Simulation summary

formula	symmetry	system	method	remark	result
rhombohedral AuPt	R-3m	-	DFT-PBEsol	-	electronic density of states near the Fermi level (within about 0.2 eV) 0.606 states/eV per atom; mean Fermi speed 6.271 10⁵ m/s
rhombohedral In₂PI	R-3m	at 4.5 GPa	revPBE+D3(BJ)	-	electronic density of states near the Fermi level (within about 0.2 eV) 0.442 states/eV per atom; mean Fermi speed 7.023 10⁵ m/s
tetragonal Ga₂IrMn	P4/mmm	+1% axial strain in the [100] direction	optB88-vdW	-	electronic density of states near the Fermi level (within about 0.2 eV) 0.399 states/eV per atom; mean Fermi speed 5.507 10⁵ m/s; spin polarisation in the vicinity of the Fermi level -12.64 %; maximum atom-resolved spin moment 2.352 μ_B
orthorhombic Ag₂TaW	Imm2	-	DFT-PBEsol	-	electronic density of states near the Fermi level (within about 0.2 eV) 0.948 states/eV per atom; mean Fermi speed 2.712 10⁵ m/s
orthorhombic TiNbSi₂	Cmmm	lattice fixed to that of HfTiSi₂	DFT-r2SCAN	-	electronic density of states near the Fermi level (within about 0.2 eV) 0.585 states/eV per atom
ZrNiAl	P-62m	-	WC	-	electronic density of states near the Fermi level (within about 0.2 eV) 0.518 states/eV per atom
rhombohedral PtCo₃GeSi₃	R3	-	DFT (LDA)	-	electronic density of states near the Fermi level (within about 0.2 eV) 0.458 states/eV per atom
orthorhombic VGaSe₄	Cmmm	-	PBE+U	-	electronic density of states near the Fermi level (within about 0.2 eV) 0.529 states/eV per atom; spin polarisation in the vicinity of the Fermi level 13.74 %; maximum atom-resolved spin moment 1.686 μ_B
tetragonal Al₂PtCo	P4/mmm	lattice fixed to that of CoNiAl₂	DFT-PBE	-	electronic density of states near the Fermi level (within about 0.2 eV) 0.342 states/eV per atom; mean Fermi speed 5.703 10⁵ m/s; spin polarisation in the vicinity of the Fermi level 8.48 %; maximum atom-resolved spin moment 0.796 μ_B
α-Zr	-	+2% equibiaxial strain in (10-10)	DFT-PBE	-	electronic density of states near the Fermi level (within about 0.2 eV) 1.102 states/eV per atom; mean Fermi speed 3.155 10⁵ m/s; strain energy Es 9.549 meV per atom; half-trace of the in-plane stress tensor (compression negative) 3.163 GPa
MnFe3	P-6m2	-	DFT (LDA)	-	electronic density of states near the Fermi level (within about 0.2 eV) 1.199 states/eV per atom; mean Fermi speed 3.309 10⁵ m/s
CrTiCN	R3m	-	DFT (LDA)	-	electronic density of states near the Fermi level (within about 0.2 eV) 0.761 states/eV per atom; mean Fermi speed 2.055 10⁵ m/s; spin polarisation in the vicinity of the Fermi level 40.22 %; maximum atom-resolved spin moment 0.764 μ_B
hexagonal MnTe	P6₃/mmc	+2% equibiaxial strain in (0001)	WC	doubtful	electronic density of states near the Fermi level (within about 0.2 eV) 0.386 states/eV per atom
trigonal MoTaS₃Se	P3m1	+0.5% equibiaxial strain in (0001)	r2SCAN+D3(BJ)	-	electronic density of states near the Fermi level (within about 0.2 eV) 0.417 states/eV per atom
rhombohedral Nb₂WV₂C₅	R-3m	-	DFT-PBE	-	electronic density of states near the Fermi level (within about 0.2 eV) 0.511 states/eV per atom
CuGaBTe4	I-4	-3% uniaxial strain along [001]	r2SCAN+D3(BJ)	-	electronic density of states near the Fermi level (within about 0.2 eV) 0.407 states/eV per atom
GeTiCSn	P3m1	-	DFT-PBEsol	-	electronic density of states near the Fermi level (within about 0.2 eV) 0.685 states/eV per atom; mean Fermi speed 2.730 10⁵ m/s
CSi3	R-3m	-	LAK	-	electronic density of states near the Fermi level (within about 0.2 eV) 0.150 states/eV per atom
Ta6PtAl	Pm-3	on the lattice of Mo6PtAl	DFT-PBEsol	-	electronic density of states near the Fermi level (within about 0.2 eV) 1.154 states/eV per atom
cubic RuCaO₃	Pm-3m	-	DFT-PBE	-	electronic density of states near the Fermi level (within about 0.2 eV) 0.498 states/eV per atom; spin polarisation in the vicinity of the Fermi level 2.68 %; maximum atom-resolved spin moment 1.149 μ_B
monoclinic PtNbSe₄	P2/m	at 6 GPa	GFN1-xTB (tight binding)	doubtful: it relaxed to a cell whose proportions differ from the given one's by over 8%	electronic density of states near the Fermi level (within about 0.2 eV) 1.044 states/eV per atom
hexagonal Ru₃LuB₂	P6/mmm	-	DFT-PBEsol	-	electronic density of states near the Fermi level (within about 0.2 eV) 0.604 states/eV per atom
BTaC2	P3m1	on the lattice of BVC2	DFT-r2SCAN	-	electronic density of states near the Fermi level (within about 0.2 eV) 0.343 states/eV per atom
monoclinic SnNbS₄	P2/m	-2.25% axial strain in the [010] direction	DFT-PBEsol	-	electronic density of states near the Fermi level (within about 0.2 eV) 0.402 states/eV per atom